Crystal; Space group; Theory; Result
RbK₂P; Fm3̄m; DFT (PBEsol); "calculated largest spacing between adjacent energy levels near the Fermi level 1.000 eV; calculated energy separation between the highest filled and lowest empty states 1.000 eV"
CsHO; Cmc2₁; DFT (r2SCAN); volume per atom 18.6 Å^3/atom